{"formula": "CsCl-type ZrCu", "xc": "EAM (force field)", "bulk modulus [GPa]": 110, "experiment": "ZrCu (amorphous): bulk modulus 101.2 GPa (metallic glass)"}
{"formula": "Al4Te2SeS", "sg": "Pm, monoclinic", "case": "+1% biaxial strain in the (100) plane", "xc": "DFT-PBE", "directionally averaged hole effective mass (harmonic mean) [m_e]": 1.680, "E(ε) − E(0) [meV atom⁻¹]": 0.814, "mean in-plane stress σ∥ (positive = tensile) [GPa]": 0.463}
{"formula": "NiCo4Si10", "sg": "Immm, orthorhombic", "case": "+3.6% shear strain between [100] and [001]", "xc": "DFT-PBEsol", "density of states within about 0.4 eV of the Fermi energy [states/eV per atom]": 0.279, "E(ε) − E(0) [meV atom⁻¹]": 2.560, "τ [GPa]": 1.841}
{"formula": "In4P2AsSb", "sg": "R3m", "case": "+0.8% biaxial strain in the (0001) plane", "xc": "PBE+D3", "average volume per atom [Å³/atom]": 29.6}
{"formula": "RuTiSr2O6", "sg": "I4/m, tetragonal", "case": "+1% biaxial strain in the (001) plane, other dimensions held", "xc": "MACE-MPA-0 (machine-learned potential)", "E(ε) − E(0) [meV atom⁻¹]": 2.630, "mean in-plane stress σ∥ (positive = tensile) [GPa]": 3.317}
{"formula": "PbBiO2", "sg": "P63/mmc, hexagonal", "case": "on the lattice of AuPbO2", "xc": "DFT-PBE", "avg. NN distance rNN [angstrom]": 2.245, "average of the 2 shortest interatomic distances from the Bi site [angstrom]": 2.209}
{"formula": "ReMoS4", "sg": "P-6m2, hexagonal", "case": "at 3 GPa", "xc": "DFT (LDA)", "density of states within about 0.2 eV of the Fermi energy [states/eV per atom]": 0.526, "highest spin magnetic moment among all atomic sites [μ_B]": 0.000}
{"formula": "sinoite (disilicon dinitride oxide)", "xc": "DFT (LDA)", "mean electronic dielectric constant ε∞": 3.393, "polarization-averaged long-wavelength refractive index": 1.842, "experiment": "refractive index 1.855 (sinoite, at 589 nm, middle principal value)"}